First-principles data

- TiIn, (001) slab, approximately 10 Å in thickness, {10-10}-oriented with respect to the parent hexagonal axes: PBEsol (remark: doubtful: the cells may be in different spin or electronic states, so their differences needn't come from the stated change) work function 4.7 eV
- Fe4Co3Pd (I4/mmm, #139), (100) surface plane, 3.8 Å thick layer: r²SCAN work function 4.6 eV
- YPd5Al2 (I4/mmm), (100) surface, 6.1 Å film: PBEsol work function 4.2 eV
- Ti5Co (P63/mmc), (10-10) surface, 9.4 Å film: BEEF-vdW work function 3.9 eV
- Hf2Ir (I4/mmm, #139), (001) surface plane, 20.8 Å thick layer: MVS work function 4.3 eV
- Nb4CrSi3, (101) slab, around 9 Å in thickness: PBEsol work function 4.2 eV
- WTi3C4 (I4/mmm), (100) surface, 8.6 Å film: HSE06 work function 3.9 eV
- Hf4AlP (P4/mcc, #124), (101) surface plane, 6.1 Å thick layer: HSE06 work function 3.5 eV
- Ta4WRu, (110) slab, around 9 Å in thickness: r²SCAN work function 4.6 eV
- Y5CS5 (C2/m, #12), (100) surface plane, 11.5 Å thick layer: r²SCAN work function 3.2 eV
- ScZrSnC (P-6m2), (11-20) surface, 6.7 Å film: r²SCAN work function 3.1 eV
- Hf2NbGa (P4/mmm, #123), (110) surface plane, 9.7 Å thick layer: BEEF-vdW work function 4.5 eV
- HfCoGe (Pnma, #62), (100) surface plane, 16.0 Å thick layer: LDA work function 4.9 eV
- Ba2Zn2Al (C2/m, #12), (010) surface plane, 9.9 Å thick layer: HSE06 work function 2.5 eV
- FeSb2O6, (100) slab, around 9 Å in thickness: r²SCAN work function 5.8 eV
- Zr3Co2Ga4 (C2/m, #12), (110) surface plane, 14.9 Å thick layer: r²SCAN work function 4.0 eV
- Sn4SbAs2 (I-42m, #121), (101) surface plane, 10.5 Å thick layer: r2SCAN+D3(BJ) work function 4.5 eV
- CaCoSb2, (101) slab, roughly 8 angstroms thick, using the ordered phase's crystallographic axes, outermost antimony atoms replaced by phosphorus: LDA work function 4.4 eV
- FeSi, (110) slab, thickness ≈ 14 Å, Os substituted for the outermost Fe: r²SCAN work function 4.8 eV
- TiTaMo2 (Cmcm, #63), (001) surface plane, 9.0 Å thick layer: SOGGA work function 4.6 eV
- La2AuGe (Fm-3m), (110) surface, 5.3 Å film: r²SCAN work function 2.9 eV
- Mg2Sc2Cu (I4/mmm, #139), (110) surface plane, 9.2 Å thick layer: SCAN+rVV10 work function 3.6 eV
- CaMnSb2 (P4/nmm, #129), (100) surface plane, 10.7 Å thick layer: HSE06 (remark: not the ground state; doubtful) work function 4.2 eV
- Hf2Ti4In3 (C2/m), (100) surface, 20.7 Å film: vdW-DF-cx work function 3.4 eV